DFT results

crystal	symmetry	theory	remark	ΔHf [eV per atom]
Ag3GeS4	Pmn21	LDA	doubtful: it includes the strain energy of another functional's geometry	-0.21